Calculated properties

[PBEsol] diffusion of the Si vacancy along the (112)[1-10] symmetric tilt grain boundary in C11b WSi2 (remark: not checked against measurements): segregation energy relative to the same defect in bulk WSi2 (negative = favourable) = -1.38 eV
[RPBE] diffusion of the pair of substitutional P and a vacancy on Si sites along the coincidence interface of tetragonal WSi2(110) with Ti-terminated TiN(111), matched at 4:9 surface cells, rotated by 0.2°, TiN strained by 1.2% and 0.4% (remark: the same calculation in r2SCAN missed its lab check; an idealized interface): segregation energy relative to the same defect in bulk WSi2 (negative = favourable) = -1.13 eV